When an inhibitor layer of pyridine (bound by pyridine → C5H4N* + ½ H2) on bare W(110) (1.48 nm² cell) is calculated with optB88-vdW//r²SCAN+rVV10 (remark: r2SCAN+rVV10 missed its lab check on layers' densities and losses), the reaction energy per molecule for raising the grafting density from 0 to 0.7 nm⁻² is -2.05 eV, the reaction energy per molecule for raising the grafting density from 0.7 to 1.3 nm⁻² is -2.00 eV, the reaction energy per molecule for raising the grafting density from 1.3 to 2 nm⁻² is -1.96 eV, the reaction energy per molecule for raising the grafting density from 2 to 2.7 nm⁻² is -1.90 eV, the reaction energy per molecule for raising the grafting density from 2.7 to 3.4 nm⁻² is -1.34 eV and the reaction energy per molecule for raising the grafting density from 3.4 to 4 nm⁻² is -1.10 eV.
We ran optB88-vdW on rev-vdW-DF2 geometries on an ordered monolayer of the phosphonic acid C4H11O3P (R-PO(OH)2 → RPO3H* + H*, R = butyl, H* on a surface anion) on bare monoclinic HfO2(-111) (remark: not checked against measurements; a small difference, which magnifies errors; at one density or more, a proton has passed between the heads, so the equation gives their average form; at one density or more, protons moved, so the layer isn't quite the equation's product) and found that its differential reaction energy per molecule from 2.29 to 4.58 molecules/nm² (negative = favorable) is -2.3 eV.
When an inhibitor layer of phenylphosphonic acid (bound by PhPO3H2 → PC6H6O3* + ½ H2) on bare (111) face of copper (in-plane cell area 1.48 nm²) is calculated with r²SCAN+rVV10 (remark: this method missed its lab check on layers' densities and losses), the reaction energy per molecule for raising the grafting density from 0 to 0.7 nm⁻² is -1.70 eV, the reaction energy per molecule for raising the grafting density from 0.7 to 1.3 nm⁻² is -1.81 eV, the reaction energy per molecule for raising the grafting density from 1.3 to 2 nm⁻² is -2.02 eV, the reaction energy per molecule for raising the grafting density from 2 to 2.7 nm⁻² is -1.95 eV, the reaction energy per molecule for raising the grafting density from 2.7 to 3.4 nm⁻² is -1.86 eV and the reaction energy per molecule for raising the grafting density from 3.4 to 4 nm⁻² is -1.89 eV.
We ran rev-vdW-DF2 on an ordered monolayer of the sulfonic acid C10H5F17O3S (R-SO3H → RSO3* + H*, R = 1H,1H,2H,2H-perfluorodecyl, H* on a surface anion) on bare α-Al2O3(0001) slab (remark: not checked against measurements; a small difference, which magnifies errors) and found that its differential reaction energy per molecule from 2.56 to 3.41 molecules/nm² (negative = favorable) is -3.2 eV.
We ran RPBE//r²SCAN+rVV10 on an inhibitor layer of HCOOH (bound by HCOOH → CHO2* + ½ H2) on bare (110) face of molybdenum (in-plane cell area 1.54 nm²) (remark: r2SCAN+rVV10 missed its lab check on layers' densities and losses) and found that its reaction energy per molecule for raising the grafting density from 0 to 0.7 nm⁻² is -1.19 eV, its reaction energy per molecule for raising the grafting density from 0.7 to 1.3 nm⁻² is -1.24 eV, its reaction energy per molecule for raising the grafting density from 1.3 to 2 nm⁻² is -1.11 eV, its reaction energy per molecule for raising the grafting density from 2 to 2.6 nm⁻² is -1.23 eV, its reaction energy per molecule for raising the grafting density from 2.6 to 3.9 nm⁻² is -1.16 eV and its reaction energy per molecule for raising the grafting density from 3.9 to 5.2 nm⁻² is -1.06 eV.
We ran HSE06-D3(BJ)//r²SCAN+rVV10 on an inhibitor layer of butylamine (bound by BuNH2 + OH* → C4H10N* + H2O) on a-SiO2 slab with 4.1 surface OH per nm² (in-plane cell area 1.45 nm²) (remark: r2SCAN+rVV10 missed its lab check on layers' densities and losses; one patch of a glass that a learned potential made; the slab has a lower form; this layer may not form) and found that its reaction energy per molecule for raising the grafting density from 0 to 0.7 nm⁻² is -0.09 eV, its reaction energy per molecule for raising the grafting density from 0.7 to 1.4 nm⁻² is 0.11 eV, its reaction energy per molecule for raising the grafting density from 1.4 to 2.1 nm⁻² is 0.13 eV and its reaction energy per molecule for raising the grafting density from 2.1 to 2.8 nm⁻² is 0.09 eV.